First-principles data

When the reaction Mo(N(CH3)2)4(g) → Mo(s) + 4 HCN(g) + 4 H2(g) + 4 CH3(g) is calculated with ωB97M(2) with measured sublimation enthalpies (remark: the same calculation in ωB97M-V missed its lab check), the enthalpy change of the reaction at 298 K is 10.69 eV. When the Cu_{Ga} defect in beta-Ga2O3 (C2/m) (charge 0, spin 1, on the Ga site with 6 O at a mean 2.00 Å, about Cs symmetry, nucleus: Ga with 4 O at 1.83 to 1.87 Å, 3.28 Å from the atom with the most spin) is calculated with HSE06 hybrid DFT (remark: the isotropic part lacks core polarization), the principal value of A(⁶⁹Ga) closest to zero is -6.35 MHz, the ⁶⁹Ga principal hyperfine coupling constant (second largest in magnitude) is -7.36 MHz and the gallium-69 hyperfine parameter along the principal axis of strongest coupling is -8.08 MHz. We ran HSE06 on r2SCAN geometries on an O atom (bonded to 1 Ga and 2 Zn; 3.88 Å from the defect) at an O vacancy holding one H (charge +1; as H on metal; the missing O was bonded to 2 In and 1 Ga; nearest metals Ga at 1.8 Å, In at 2.3 Å, In at 2.7 Å, Zn at 3.2 Å and In at 3.5 Å) in InGaZnO4 in a low-density amorphous state at 4.75 g/cm³ (remark: such values missed their lab check; a learned potential made the glass) and found that its C_Q(¹⁷O) is 3.87 MHz. We ran r2SCAN meta-GGA on a Zn atom (bonded to 4 O; 3.94 Å from the defect) at an O vacancy holding one H (charge -1; as H on metal; the missing O was bonded to 2 In and 2 Zn; nearest metals Ga at 1.6 Å, In at 1.6 Å, Zn at 2.1 Å, Ga at 3.2 Å and Zn at 3.4 Å) in amorphous indium gallium zinc oxide with an atomic ratio of In:Ga:Zn = 3:1:1 (remark: not checked against measurements; a learned potential made the glass; it may ionize in a larger cell; metals trap two of the electrons, and in HSE06 such forms are almost never as stable as charge +1; without the cell's charged background, about 0.2 eV higher per unit of positive charge; with the core hole its sign may differ) and found that its Zn 1s binding energy shift in the initial-state approximation, relative to the Zn mean in the pristine film is 0.08 eV and its Zn 1s BE shift (initial state only, same atom, defective minus pristine) is -0.08 eV. We ran r2SCAN ΔSCF on r2SCAN+rVV10 geometries on a surface N atom (bonded to 5 Ta, and to Mo of the adsorbate; 0.6 Å below the adsorbate-free surface's top heavy atom) beside intact adsorbed MoO2Cl2 on distorted form of the adsorbate-free c-TaN(100) surface (coverage 0.65 per nm²) (remark: its lab check passed, but had no case like this; the thin slab distorts; the surface is metastable, as it has a lower form; the slab is probably too thin, so it may be 0.4 eV off) and found that its N 1s BE (vs. EF, one-point calibration to experiment) is 397.96 eV, its N 1s chemical shift referenced to the substrate's own N 1s line is -0.46 eV, its initial-state part of BE(N 1s) − BE(substrate N 1s) is -0.54 eV and its core-hole screening contribution to the N 1s BE shift relative to the substrate signal is 0.08 eV. We ran HSE06 on r2SCAN geometries on an O atom (bonded to 3 In and 1 Zn; 3.27 Å from the defect) at an O vacancy holding one H (charge -1; as H on metal; the missing O was bonded to 1 In, 1 Ga and 2 Zn; nearest metals In at 1.4 Å, In at 2.1 Å, In at 2.1 Å, Zn at 3.0 Å and Ga at 3.4 Å) in amorphous indium gallium zinc oxide with an atomic ratio of In:Ga:Zn = 4:2:3 (remark: such values missed their lab check; a learned potential made the glass; metals trap two of the electrons, and in HSE06 such forms are almost never as stable as charge +1) and found that its C_Q(¹⁷O) is -2.61 MHz. When gaseous Sn(SiH3)4 is calculated with PBE0-D3(BJ), the r(Sn-Si) between the central atom and the ligand is 2.565 Å, the intrinsic atomic orbital (IAO) charge of the central Sn atom is 0.08 e and the Q_Bader of the central Sn is 0.15 e. We ran r2SCAN meta-GGA on Ti (P63/mmc) (in shear on (0001) along [2-1-10], other stresses relaxed) (remark: this method missed its lab check; in r2SCAN the structure is unstable, or nearly so, even before it's strained; sensitive to the electronic smearing; earlier instabilities weren't tested) and found that its ideal shear strength τ_max (first peak of true stress vs. strain) is 6.21 GPa and its theoretical shear strength normalised by the shear modulus is 0.118.